Computed values

Q: What does r²SCAN give for Ir_Pt in Cu3Au-type PtNi3 (1 in 8) (remark: doubtful: the cells may be in different spin or electronic states, so their differences needn't come from the stated change)?
A: The density of states within about 0.4 eV of the Fermi level is 1.093 states/eV per atom, the spin polarisation near the Fermi level is -66.59 %, the net spin moment of the cell is 23.62 μB and the largest spin moment on one atom is 0.898 μB.

Q: What does EV93 give for Pd_Ag in PtAgCu2 intermetallic (P4/mmm) (1 in 8)?
A: The density of states within about 0.4 eV of the Fermi level is 0.433 states/eV per atom.

Q: What does r²SCAN give for Ti3WCo2 intermetallic (P4/mmm)?
A: The density of states within about 0.4 eV of the Fermi level is 0.880 states/eV per atom.

Task: estimate the mBEEF result for As substituting for Ge in YCoRuGe2 (I-4m2) (25% As).
Answer: density of states within about 0.4 eV of the Fermi level 0.385 states/eV per atom

Task: estimate the BEEF-vdW result for P_Se (site 1 of 3) in Sc4SSe5 (C2/m) (1 in 15).
Answer: density of states within about 0.4 eV of the Fermi level 0.210 states/eV per atom

Task: estimate the MVS result for NiAg2Al3 intermetallic (P-6m2).
Answer: density of states within about 0.4 eV of the Fermi level 0.288 states/eV per atom

Task: estimate the GGA-PBEsol result for Co_Zn in zinc vanadium oxide (ZnV2O4) (I4_1/amd) (1 in 4) (remark: not the ground state).
Answer: density of states within about 0.4 eV of the Fermi level 0.782 states/eV per atom, spin polarisation near the Fermi level 45.67 %, net spin moment of the cell 17.23 μB and largest spin moment on one atom 2.179 μB

Task: estimate the r2SCAN+rVV10 result for Mn_Sc in ScNiZn4 intermetallic (Pmma) (1 in 4).
Answer: density of states within about 0.4 eV of the Fermi level 0.437 states/eV per atom, spin polarisation near the Fermi level -4.70 %, net spin moment of the cell 4.025 μB and largest spin moment on one atom 4.088 μB

Q: What does LDA give for Ag3AuIn8 intermetallic (P422) (remark: doubtful)?
A: The density of states within about 0.4 eV of the Fermi level is 0.339 states/eV per atom.

Task: estimate the HSEsol result for a neutral Y-on-In antisite (site 2 of 3) in Y6In5Ga (C2/m) (36-atom cell).
Answer: density of states within about 0.4 eV of the Fermi level 0.552 states/eV per atom

Task: estimate the r²SCAN result for Ta_Ti in titanium palladium silicide (TiPdSi) (P-62m) (1 in 9).
Answer: density of states within about 0.4 eV of the Fermi level 0.530 states/eV per atom

Q: What does r²SCAN give for Ni_Co (site 2 of 2) in Fe3Co4 intermetallic (R-3m) (1 in 16)?
A: The density of states within about 0.4 eV of the Fermi level is 0.501 states/eV per atom, the spin polarisation near the Fermi level is -51.73 %, the net spin moment of the cell is 63.2 μB and the largest spin moment on one atom is 3.062 μB.

Task: estimate the r2SCAN+SOC result for Ta3Si5C8 (Pm).
Answer: density of states within about 0.4 eV of the Fermi level 0.311 states/eV per atom

Q: What does GGA-PBEsol give for platinum bismuth silicide (Pt14BiSi20) (Pm) (middle pair)?
A: The density of states within about 0.4 eV of the Fermi level is 0.318 states/eV per atom.

Task: estimate the GGA-PBEsol result for Co substituting for Fe in FeAl3Si2 (Pbcn) (1 in 4).
Answer: density of states within about 0.4 eV of the Fermi level 0.244 states/eV per atom

Q: What does rev-vdW-DF2 give for a neutral Ag-on-Al antisite in Ca5Ag2Al (Fmmm) (32-atom cell)?
A: The density of states within about 0.4 eV of the Fermi level is 0.669 states/eV per atom.

Q: What does mBEEF give for Si substituting for Sb in PdPtSb2 (P-3m1) (1 in 18)?
A: The density of states within about 0.4 eV of the Fermi level is 0.442 states/eV per atom.

Task: estimate the r²SCAN result for Mn_Cu (next to 6 Co and 6 Cu) in Co3Ag3Cu2 intermetallic (R3m) (25% Mn).
Answer: density of states within about 0.4 eV of the Fermi level 0.554 states/eV per atom, spin polarisation near the Fermi level -50.46 %, net spin moment of the cell 14.67 μB and largest spin moment on one atom 3.581 μB

Task: estimate the r²SCAN result for CaYTeSe (R3m).
Answer: density of states within about 0.4 eV of the Fermi level 0.390 states/eV per atom

Task: estimate the GGA-PBEsol result for neutral H_i in La6CO5 (C2/m) (36-atom cell).
Answer: density of states within about 0.4 eV of the Fermi level 0.351 states/eV per atom

Task: estimate the r²SCAN result for TaMo3Se7Te (Cm).
Answer: density of states within about 0.4 eV of the Fermi level 0.346 states/eV per atom

Q: What does r2SCAN+SOC give for BaMg11Zn (C2/m)?
A: The density of states within about 0.4 eV of the Fermi level is 0.425 states/eV per atom.

Task: estimate the N12 result for N_S in niobium sulfide (Nb3S) (C2) (1 in 8).
Answer: density of states within about 0.4 eV of the Fermi level 0.666 states/eV per atom

Task: estimate the HSE result for As_Pt in A15 Mo3Pt (25% As).
Answer: density of states within about 0.4 eV of the Fermi level 0.627 states/eV per atom